{"formula": "Pt3Si", "sg": "Pnma", "case": "(001) surface, 11.0 Å film", "xc": "hybrid DFT (HSE06)", "N(E) within ~0.2 eV of E_F [states/eV per atom]": 0.266}
{"formula": "Ca₂YAu₃", "sg": "Cmmm", "case": "neutral Au antisite on the Y site, 24-atom cell", "xc": "DFT (r2SCAN)", "N(E) within ~0.4 eV of E_F [states/eV per atom]": 0.577}
{"formula": "ZrP₂S₆", "sg": "P4₂/m", "case": "Pb atom occupying a P lattice site, 1 in 8", "xc": "PBE0", "computed energy gap between occupied and unoccupied states [eV]": 2.105, "total spin magnetic moment of the cell [μB]": 1, "largest local spin magnetic moment μ_spin [μB]": 0.296}
{"formula": "RuCo₄Cu₉", "sg": "P6̄m2", "xc": "hybrid DFT (HSE06)", "N(E) within ~0.4 eV of E_F [states/eV per atom]": 0.377, "spin polarization ratio near the Fermi energy [%]": -29.95, "largest local spin magnetic moment μ_spin [μB]": 2.145}
{"formula": "RuAl₂", "sg": "I4/mmm", "case": "Cd atom occupying a Ru lattice site, 1 in 16", "xc": "DFT (PBEsol)", "substitutional energy [eV]": 2.97}
{"formula": "Ti₂S₃ (titanium(III) sulfide)", "sg": "R3̄", "case": "Co atom occupying a Ti lattice site (site 2 of 3), 1 in 12", "xc": "r²SCAN+rVV10", "N(E) within ~0.4 eV of E_F [states/eV per atom]": 0.521, "spin polarization ratio near the Fermi energy [%]": -3.55, "largest local spin magnetic moment μ_spin [μB]": 1.897}
{"formula": "ZrTiN", "sg": "Pmmn", "case": "P atom occupying a N lattice site, 1 in 8", "xc": "DFT (r2SCAN)", "cell length a [Å]": 3.245, "unit-cell edge length b [Å]": 4.199, "c lattice constant [Å]": 6.626, "average bond length at the dopant site (6 nearest neighbors) [Å]": 2.359, "change in average atomic volume [%]": 4.061}
{"formula": "Ti6Ga2O", "sg": "Fm-3m", "xc": "PBEsol+DMFT", "maximum long-time d-shell magnetic moment in the paramagnetic phase [μB]": 0.145, "maximum equal-time d-shell moment [μB]": 1.643}
{"formula": "hcp Cu", "sg": "P63/mmc", "case": "under +1.5% of biaxial strain in the (0001) plane", "xc": "DFT (PBEsol)", "N(E) within ~0.4 eV of E_F [states/eV per atom]": 0.325}
{"formula": "BaRh2Zn", "sg": "R-3m", "case": "(11-20) surface, 11.1 Å film", "xc": "DFT (PBEsol)", "vacuum work function [eV]": 3.44}
{"formula": "TiNbSi₄", "sg": "C2/m", "case": "neutral Nb-site vacancy, 36-atom cell", "xc": "DFT (r2SCAN)", "average displacement of first-nearest-neighbor atoms away from the defect site [Å]": -0.122, "maximum host-atom displacement [Å]": 0.177}
{"formula": "(110)-oriented Sc₅Ru₄In surface", "sg": "P4/mmm", "case": "9.1 Å film", "xc": "r²SCAN+D3(BJ)-ATM", "specific surface energy [J/m²]": 2.05}
{"formula": "orthorhombic YFeO3", "sg": "Pnma", "case": "(100) surface, 11.1 Å film", "xc": "DFT (r2SCAN)", "total magnetic moment per atom [μB per atom]": 0.82}
{"formula": "Pt3Al", "sg": "P4/mbm", "case": "Sc substituting for Al, 1 in 8", "xc": "hybrid DFT (HSE06)", "N(E) within ~0.4 eV of E_F [states/eV per atom]": 0.471}
{"formula": "BaMgAu", "sg": "P4/nmm", "case": "(101) surface, 7.9 Å film", "xc": "r²SCAN+SOC", "vacuum work function [eV]": 3.24}
{"formula": "LaLu₅N₆", "sg": "C2/m", "xc": "DFT (PBEsol)", "N(E) within ~0.4 eV of E_F [states/eV per atom]": 0.080, "VRH shear modulus G [GPa]": 126.6, "VRH-averaged elastic modulus E [GPa]": 304.6, "highest zone-center phonon frequency of the computed cell [cm-1]": 578.2, "VRH Poisson's ratio": 0.203, "polycrystalline P-wave velocity [km/s]": 5.569}
{"formula": "Ba₃Cu₂O₆", "sg": "I4/mmm", "xc": "MACE-MPA-0 (machine-learned potential)", "c44 [GPa]": 37.35, "VRH Poisson's ratio": 0.300, "polycrystalline P-wave velocity [km/s]": 4.806, "transverse wave speed c_T in a polycrystalline solid [km/s]": 2.570, "elastic-constant Debye temperature T_D [K]": 340.3}
{"formula": "PtTa2Se6", "sg": "C2/m", "xc": "r²SCAN+rVV10", "atomic volume [Å³ per atom]": 22.3}
{"formula": "CaGaI₃", "sg": "C2/m", "case": "neutral Ca-site vacancy, 30-atom cell", "xc": "optB88-vdW", "computed energy gap between occupied and unoccupied states [eV]": 1.291}
{"formula": "Pb₂Sn₄TeSSe₄", "sg": "Cmmm", "xc": "MACE-MPA-0 (machine-learned potential)", "remark": "doubtful: the cell and its end members may not have kept one structure", "excess enthalpy over a mechanical mixture of I4/mmm PbSn₂SSe₂ and I4/mmm PbSn₂TeSe₂ [meV atom⁻¹]": 10.98}
{"formula": "Cd2GeSiP4", "sg": "I-4", "case": "Se substituting for P, 1 in 20", "xc": "DFT (r2SCAN)", "remark": "doubtful", "substitutional energy [eV]": 0.57}
{"formula": "FePtNi₂", "sg": "P4/mmm", "case": "neutral Fe antisite on the Ni site, 32-atom cell", "xc": "DFT (r2SCAN)", "average displacement of first-nearest-neighbor atoms away from the defect site [Å]": 0.012, "maximum host-atom displacement [Å]": 0.020}
{"formula": "(001)-oriented Ti₂Pt₃ surface", "sg": "Cmcm", "case": "6.9 Å film", "xc": "vdW-DF-cx", "vacuum work function [eV]": 4.20}
{"formula": "Y₃RhSi₃", "sg": "P1̄", "case": "neutral Y self-interstitial, 28-atom cell, from the pure elements", "xc": "DFT (PBEsol)", "formation energy E_f [eV]": 3.99}
{"formula": "Ir₃Zn", "sg": "P6̄m2", "xc": "DFT (r2SCAN)", "N(E) within ~0.4 eV of E_F [states/eV per atom]": 0.926}
{"formula": "Cs2Pd2CoS4", "sg": "Fmmm", "case": "neutral O interstitial, 36-atom cell", "xc": "GW (G0W0 from r²SCAN)", "computed widest gap in the density of states around E_F [eV]": 1.089, "computed energy gap between occupied and unoccupied states [eV]": 1.089}
{"formula": "YAuBi2", "sg": "P4/mmm", "case": "neutral Y vacancy, 32-atom cell", "xc": "vdW-DF-cx", "N(E) within ~0.4 eV of E_F [states/eV per atom]": 0.498}
{"formula": "W₄Sn₂Te₇SSe₄", "sg": "P1", "xc": "rev-vdW-DF2", "atomic volume [Å³ per atom]": 25.8}
{"formula": "HfRuCo4", "sg": "F-43m", "xc": "mBEEF", "total magnetic moment per atom [μB per atom]": 1.21}
{"formula": "K₂Li₂ZrTe₄", "sg": "C222", "case": "Nb atom occupying a Zr lattice site, 1 in 4", "xc": "HLE16", "total spin magnetic moment of the cell [μB]": 0.989, "largest local spin magnetic moment μ_spin [μB]": 1.130}
{"formula": "MgTiPdIn", "sg": "P4mm", "case": "Co atom occupying a Pd lattice site, 12.5% Co", "xc": "BEEF-vdW", "N(E) within ~0.4 eV of E_F [states/eV per atom]": 0.809}
{"formula": "GaAl₄As₃Sb₂", "sg": "I4̄m2", "xc": "DFT (PBEsol)", "lowest q = 0 optical phonon frequency ν_opt (minus sign if imaginary) [cm-1]": 52.35}